Calculated properties

BEEF-vdW on rescaled rev-vdW-DF2 geometries run on H in place of one Ir atom in the top plane of the stepped Ir(211) surface, H sits at the side of the vacancy, whose formation is included (remark: the same calculation in rev-vdW-DF2 missed its lab check on pure metals) finished: E_f(H_Ir) with μ_H = ½ E(H2, g) and μ_Ir from bulk Ir = -0.11 eV, segregation energy ΔE_seg referenced to a like site 4.6 Å beneath the surface (negative values favour this site) = -2.24 eV
PBE0-D3(BJ) on a saddle from the learned potential OrbMol-v2 run on the gas-phase abstraction Al(CH3)3 + F → Al(CH2)(CH3)2 + HF (remark: not checked against measurements; DFT didn't confirm this saddle) finished: saddle-point electronic energy relative to the reactant asymptote on the doublet potential energy surface = -182.4 kJ/mol
DD-PBE0 run on Cl dopant at the O site of amorphous Ga-Zn-O with cation ratio Ga:Zn = 2:1, site average (remark: a learned potential made the glass; not checked against measurements) finished: Fermi level, counted upwards from the conduction band minimum, at which the ion takes two electrons and parts into a neutral O vacancy and a distant ion (charge +1) = -0.48 eV
optB86b-vdW run on bilayer of GaSe-type GaInSe2 (Se-In-Ga-Se from the bottom) on GaSe-type GaInSe2 (Se-Ga-In-Se from the bottom) in AbbA BaaB stacking, sites labeled bottom to top, uppercase for anions and lowercase for cations (remark: not checked against measurements) finished: valence band maximum with respect to the top-surface vacuum level = -5.658 eV, CBM energy referenced to the top-surface vacuum level = -4.608 eV